{"formula": "O vacancy with added F near the interface of amorphous HfO2 on monolayer WSe2", "case": "2.0 Å from interface 1 on the amorphous HfO2 side", "xc": "HISS", "remark": "one site in one model; shallow levels aren't counted; includes a wider rearrangement of the stack", "stable charge across the gap of monolayer WSe2 [e]": 1}